Calculated properties

1. Sc at the coherent Σ3 (112)[1-10] twin STGB of Mo (bcc), substitutional at Mo site, 2.74 solute atoms/nm²: PBEsol + Landauer transport (remark: the same calculation in r2SCAN missed its lab check on pure metals' clean boundaries; the solute hardly binds there; the solute's site lies off the boundary plane; may not be converged) solute-induced increase in specific grain boundary resistance 0.159 fΩ m², areal resistance 0.807 fΩ m², mean probability of electron backscattering at the interface 50.0 %, Landauer conductance per unit area 0.6195 ×10¹⁵ S/m²